Computed values

DFT-r2SCAN gives tetragonal (P42/nmc) ZrO2:Y with Y at a cation-site fraction of 6.25% and compensating V_O at an O-site fraction of 1.56% (Zr30Y2O63 SQS supercell, one configuration, matched to the polar phase's (111) plane at +3% biaxial strain, own lowest-energy orientation) (remark: not checked against measurements; the tetragonal cell is distorted, and is tetragonal only on average) a shortest pseudocubic lattice parameter of 5.155 Å, an intermediate pseudocubic lattice parameter of 5.186 Å and a longest pseudocubic axis of 5.290 Å.
r2SCAN+rVV10 gives polar orthorhombic Hf0.5Zr0.5O2 (space group 29) with cation-site Ca at 3.12% and compensating O vacancies on 1.56% of the O sublattice (Zr16Hf15CaO63 SQS supercell, one configuration, matched to the polar phase's (111) plane at +3% biaxial strain, own lowest-energy orientation) (remark: not checked against measurements) a shortest pseudocubic lattice parameter of 5.111 Å, an intermediate pseudocubic lattice parameter of 5.128 Å and a longest pseudocubic axis of 5.316 Å.
r2SCAN+rVV10 predicts that monoclinic (P21/c) HfO2 with Sb on 18.8% of the cation sites and compensating vacancies on 4.69% of the O sites (stress-free, one quasi-random Hf26Sb6O61 cell) (remark: not checked against measurements) has a shortest pseudocubic lattice parameter of 5.143 Å, an intermediate pseudocubic lattice parameter of 5.181 Å and a longest pseudocubic axis of 5.384 Å.
DFT-PBEsol gives monoclinic (P21/c) Hf0.5Zr0.5O2 (clamped to the polar phase's (101) plane at +2% biaxial strain, in its own lowest orientation, one quasi-random Hf16Zr16O64 cell) (remark: not checked against measurements) a shortest pseudocubic lattice parameter of 5.003 Å, an intermediate pseudocubic lattice parameter of 5.103 Å and a longest pseudocubic axis of 5.135 Å.
DFT-PBEsol gives Ti:Hf0.5Zr0.5O2 in the antipolar Pbca phase, 6.25 cation% Ti (Hf15Zr15Ti2O64 SQS supercell, one configuration, matched to the polar phase's (111) plane at -2% biaxial strain, own lowest-energy orientation) (remark: not checked against measurements) a shortest pseudocubic lattice parameter of 4.957 Å, an intermediate pseudocubic lattice parameter of 5.011 Å and a longest pseudocubic axis of 5.183 Å.
DFT-PBEsol predicts that the tetragonal P42/nmc phase of ZrO2 with Gd (3.12% of cation sites) and Sc (3.12% of cation sites), charge-balanced by vacancies on 1.56% of the O sublattice (fully relaxed Zr30GdScO63 supercell, one special quasi-random structure) (remark: not checked against measurements) has a shortest pseudocubic lattice parameter of 5.079 Å, an intermediate pseudocubic lattice parameter of 5.079 Å and a longest pseudocubic axis of 5.166 Å.
DFT-r2SCAN gives non-polar orthorhombic HfO2 (space group Pbcn) co-doped with 6.25 cat.% Al and 6.25 cat.% Ta (fully relaxed Hf28Al2Ta2O64 supercell, one special quasi-random structure) (remark: not checked against measurements) a shortest pseudocubic lattice parameter of 4.868 Å, an intermediate pseudocubic lattice parameter of 5.180 Å and a longest pseudocubic axis of 5.701 Å.
DFT-PBEsol predicts that tetragonal (P42/nmc) HfO2:Sr with Sr at a cation-site fraction of 3.12% and compensating V_O at an O-site fraction of 1.56% (Hf31SrO63 SQS supercell, one configuration, matched to the polar phase's (001) plane at -3% biaxial strain, own lowest-energy orientation) (remark: not checked against measurements; the tetragonal cell is distorted, and is tetragonal only on average) has a shortest pseudocubic lattice parameter of 4.872 Å, an intermediate pseudocubic lattice parameter of 5.083 Å and a longest pseudocubic axis of 5.245 Å.
DFT (LDA) predicts that N-doped tetragonal (P42/nmc) HfO2 with N on 3.12% of anion sites and charge-compensating O vacancies on 1.56% of O sites (clamping: polar-phase (001) plane at +2% biaxial strain, orientation: lowest in energy for this phase, cell: Hf32O61N2) (remark: not checked against measurements; the tetragonal cell is distorted, and is tetragonal only on average) has a shortest pseudocubic lattice parameter of 4.973 Å, an intermediate pseudocubic lattice parameter of 5.079 Å and a longest pseudocubic axis of 5.282 Å.
r2SCAN+rVV10 gives Pbca ZrO2 doped with 3.12% Ca on the cation sublattice, with 1.56% charge-compensating plus 1.56% uncompensated vacancies on the O sublattice (fully relaxed Zr31CaO62 supercell, one special quasi-random structure) (remark: not checked against measurements) a shortest pseudocubic lattice parameter of 5.034 Å, an intermediate pseudocubic lattice parameter of 5.097 Å and a longest pseudocubic axis of 5.261 Å.
DFT-PBEsol predicts that Hf0.5Zr0.5O2 (Pbcn, SG 60) with titanium at 37.5% of cation sites (fully relaxed Ti12Hf10Zr10O64 supercell, one special quasi-random structure) (remark: not checked against measurements) has a shortest pseudocubic lattice parameter of 4.806 Å, an intermediate pseudocubic lattice parameter of 5.070 Å and a longest pseudocubic axis of 5.622 Å.
DFT-r2SCAN gives Ba-doped monoclinic HfO2 (P21/c) with Ba on 3.12% of cation sites and charge-compensating vacancies on 1.56% of O sites (Hf31BaO63 SQS supercell, one configuration, matched to the polar phase's (001) plane at +3% biaxial strain, own lowest-energy orientation) (remark: not checked against measurements) a shortest pseudocubic lattice parameter of 5.103 Å, an intermediate pseudocubic lattice parameter of 5.184 Å and a longest pseudocubic axis of 5.427 Å.
DFT-HSE06 predicts that monoclinic (P21/c) Hf0.5Zr0.5O2 with V on 6.25% of the cation sites and N on 3.12% of the anion sites (stress-free, one quasi-random Hf15Zr15V2O62N2 cell) (remark: not checked against measurements) has a shortest pseudocubic lattice parameter of 5.135 Å, an intermediate pseudocubic lattice parameter of 5.155 Å and a longest pseudocubic axis of 5.312 Å.
DFT-r2SCAN gives non-polar orthorhombic HfO2 (space group Pbcn) doped with 3.12 cat.% Ca and charge-balanced by oxygen vacancies on 1.56% of oxygen sites (fully relaxed Hf31CaO63 supercell, one special quasi-random structure) (remark: not checked against measurements) a shortest pseudocubic lattice parameter of 4.919 Å, an intermediate pseudocubic lattice parameter of 5.232 Å and a longest pseudocubic axis of 5.727 Å.
DFT-r2SCAN gives the tetragonal P42/nmc phase of Hf0.5Zr0.5O2 with Al (12.5% of cation sites) and Ge (6.25% of cation sites), charge-balanced by vacancies on 3.12% of the O sublattice (fully relaxed Hf13Zr13Al4Ge2O62 supercell, one special quasi-random structure) (remark: not checked against measurements; the tetragonal cell is distorted, and is tetragonal only on average) a shortest pseudocubic lattice parameter of 5.030 Å, an intermediate pseudocubic lattice parameter of 5.033 Å and a longest pseudocubic axis of 5.201 Å.
r2SCAN+rVV10 predicts that monoclinic (P21/c) HfO2 with Ca on 6.25% of the cation sites and compensating vacancies on 3.12% of the O sites (clamped to the polar phase's (001) plane at 0% biaxial strain, in its own lowest orientation, one quasi-random Hf30Ca2O62 cell) (remark: not checked against measurements) has a shortest pseudocubic lattice parameter of 5.023 Å, an intermediate pseudocubic lattice parameter of 5.241 Å and a longest pseudocubic axis of 5.282 Å.
DFT-PBEsol gives tetragonal (P42/nmc) Hf0.5Zr0.5O2 with La on 12.5% of the cation sites and compensating vacancies on 3.12% of the O sites (clamped to the polar phase's (001) plane at +2% biaxial strain, in its own lowest orientation, one quasi-random Hf14Zr14La4O62 cell) (remark: not checked against measurements; the tetragonal cell is distorted, and is tetragonal only on average) a shortest pseudocubic lattice parameter of 5.084 Å, an intermediate pseudocubic lattice parameter of 5.208 Å and a longest pseudocubic axis of 5.384 Å.
DFT-PBEsol gives (Y, Sc)-codoped Hf0.5Zr0.5O2 in the antipolar Pbca structure (3.12% and 3.12% cation substitution, respectively, with compensating vacancies at 1.56% of O sites) (fully relaxed Hf15Zr15YScO63 supercell, one special quasi-random structure) (remark: not checked against measurements) a shortest pseudocubic lattice parameter of 5.018 Å, an intermediate pseudocubic lattice parameter of 5.079 Å and a longest pseudocubic axis of 5.235 Å.
DFT-PBEsol predicts that monoclinic (P21/c) Hf0.5Zr0.5O2 with Mn on 3.12% of the cation sites and compensating vacancies on 1.56% of the O sites (stress-free, one quasi-random Zr16Hf15MnO63 cell) (remark: not checked against measurements) has a shortest pseudocubic lattice parameter of 5.118 Å, an intermediate pseudocubic lattice parameter of 5.187 Å and a longest pseudocubic axis of 5.287 Å.
DFT-r2SCAN gives monoclinic (P21/c) ZrO2 with Al on 12.5% of the cation sites and compensating vacancies on 3.12% of the O sites, with the dopants filling adjacent cation planes in turn, normal to the polar phase's b axis (stress-free, Zr28Al4O62 cell) (remark: not checked against measurements; the monoclinic phase is strongly distorted) a shortest pseudocubic lattice parameter of 5.130 Å, an intermediate pseudocubic lattice parameter of 5.154 Å and a longest pseudocubic axis of 5.338 Å.
DFT-r2SCAN gives non-polar orthorhombic HfO2 (space group Pbcn) co-doped with 6.25 cat.% La and 3.12 cat.% W (fully relaxed Hf29La2WO64 supercell, one special quasi-random structure) (remark: not checked against measurements) a shortest pseudocubic lattice parameter of 4.958 Å, an intermediate pseudocubic lattice parameter of 5.240 Å and a longest pseudocubic axis of 5.750 Å.
DFT-PBEsol predicts that tetragonal (P42/nmc) HfO2 with Bi on 12.5% of the cation sites and compensating vacancies on 3.12% of the O sites (stress-free, one quasi-random Hf28Bi4O62 cell) (remark: not checked against measurements; the tetragonal cell is distorted, and is tetragonal only on average) has a shortest pseudocubic lattice parameter of 5.110 Å, an intermediate pseudocubic lattice parameter of 5.113 Å and a longest pseudocubic axis of 5.190 Å.
r2SCAN+rVV10 predicts that monoclinic (P21/c) Hf0.5Zr0.5O2 with La on 3.12% and Sc on 3.12% of cation sites and compensating vacancies on 1.56% of O sites (fully relaxed Hf15Zr15LaScO63 supercell, one special quasi-random structure) (remark: not checked against measurements) has a shortest pseudocubic lattice parameter of 5.121 Å, an intermediate pseudocubic lattice parameter of 5.217 Å and a longest pseudocubic axis of 5.288 Å.
DFT (LDA) predicts that tetragonal (P42/nmc) ZrO2 with Gd on 6.25% of the cation sites, Ce on 3.12% of the cation sites and compensating vacancies on 1.56% of the O sites (stress-free, one quasi-random Zr29Gd2CeO63 cell) (remark: not checked against measurements) has a shortest pseudocubic lattice parameter of 5.065 Å, an intermediate pseudocubic lattice parameter of 5.076 Å and a longest pseudocubic axis of 5.105 Å.